Computed values

Within PBEsol, TaMoAu in Cmmm, No. 65 is found to have a bulk modulus K of 230 GPa.
Within HSE12, TaAuAl in P63/mmc is found to have a bulk modulus K of 186 GPa.
KCuTe in P-6m2, No. 187 was studied in PET-OMat-S (machine-learned potential), where its bulk modulus K equals 28 GPa.
Within PBEsol, Ir5ZnAl4 in P4/mmm, No. 123 is found to have a bulk modulus K of 245 GPa.